Simulation summary

Task: estimate the HSE06 (partly with r2SCAN force constants) + T-matrix and Boltzmann transport result for substitutional cobalt on the silicon site in 4H-silicon carbide (4H polytype, Si(h) site, q = +1, no phonon-carrier scattering, defect concentration 1×10²⁰ cm⁻³, directionally averaged) (remark: the same calculation in r2SCAN missed its lab check on dopants that give free carriers; the defect's scattering is probably a little low; from a small supercell, whose images affect the defect strongly).
Answer: lattice contribution to the thermal conductivity at 200 K 452 W m-1 K-1, lattice contribution to the thermal conductivity at 400 K 178 W m-1 K-1 and lattice contribution to the thermal conductivity at 600 K 117 W m-1 K-1

Q: What does PBEsol (partly with r2SCAN force constants) + T-matrix and Boltzmann transport give for V_As in indium arsenide (defects of charge +3 at 1 × 10²⁰ cm⁻³, no scattering by free electrons or holes) (remark: the same calculation in r2SCAN missed its lab check on dopants that give free carriers; the defect's scattering is probably a little low; the host's gap nearly or wholly closes in this functional; a lower structure may have been missed; this charge state may not be the stable one)?
A: The lattice contribution to the thermal conductivity at 200 K is 9.70 W m-1 K-1, the lattice contribution to the thermal conductivity at 400 K is 5.90 W m-1 K-1 and the lattice contribution to the thermal conductivity at 600 K is 4.28 W m-1 K-1.

Q: What does HSE06 (partly with r2SCAN force constants) + T-matrix and Boltzmann transport give for interstitial boron in indium phosphide (defects of charge +1 at 1 × 10²⁰ cm⁻³, no scattering by free electrons or holes) (remark: the same calculation in r2SCAN missed its lab check on dopants that give free carriers; the defect's scattering is probably a little low)?
A: The lattice contribution to the thermal conductivity at 200 K is 30.9 W m-1 K-1, the lattice contribution to the thermal conductivity at 400 K is 17.6 W m-1 K-1 and the lattice contribution to the thermal conductivity at 600 K is 12.5 W m-1 K-1.

Q: What does r2SCAN + T-matrix and Boltzmann transport give for substitutional germanium on the arsenic site in aluminum arsenide (defects of charge -1 at 1 × 10²⁰ cm⁻³, no scattering by free electrons or holes) (remark: this method missed its lab check on dopants that give free carriers; the defect's scattering is probably a little low; the change in the bonds probably reaches beyond the atoms calculated)?
A: The lattice contribution to the thermal conductivity at 200 K is 130 W m-1 K-1, the lattice contribution to the thermal conductivity at 400 K is 60.0 W m-1 K-1 and the lattice contribution to the thermal conductivity at 600 K is 37.0 W m-1 K-1.